Calculated properties

bare Ag(111), ordered monolayer of the thiol C18H38S (R-SH → RS* + ½ H2, R = octadecyl), 5.56 molecules per nm², 2 per cell
functional: r2SCAN+rVV10 on rev-vdW-DF2 geometries
remark: not checked against measurements
work function of the uncoated surface: 4.53 eV

beta-silicon nitride [P6_3/m], yttrium replacing silicon
functional: r²SCAN
remark: the spin is unsure
unpaired electrons (charge 0): 1
unpaired electrons (charge -1): 0.0
local moment on the Y atom (charge 0, in its PAW sphere): 0.00 μB

bare (001) face of GaAs with the β-type centered (4×4) reconstruction, reaction H2S(g) → SH* + H* (dissociative adsorption) at the two atoms of one dimer (bare As and bare As), central dimer of the block, 1.28 nm² surface cell
functional: RPBE//r2SCAN+rVV10
remark: r2SCAN+rVV10 missed its lab check on barriers
activation barrier (from the adsorbed state): 1.41 eV
transition-state energy (relative to the separated reactants): 1.50 eV
reverse barrier: 0.27 eV
overall barrier (largest rise from any state to a later one): 1.50 eV

bare NiSi(010), in the setting Pnma, whose b is the shortest axis, intact adsorbed HBr, coverage 0.89 per nm²
functional: r2SCAN on r2SCAN+rVV10 geometries
remark: the thin slab distorts; the surface is metastable, as it has a lower form; at best metastable, as a reacted form is lower
work function with the adsorbate: 4.29 eV